At the DFT-r2SCAN level, LiAc2InS5 [Cmc2_1] shows a number of electrons in occupied 5s states per In atom of 0.9, an occupied In 5s band centre relative to the VBM of -6.24 eV, a number of electrons in occupied 5p states per In atom of 1.6, a number of electrons in occupied 6d states per Ac atom of 1.7, a number of electrons in occupied 5f states per Ac atom of 0.5 and an occupied Ac 5f band centre relative to the VBM of -2.84 eV.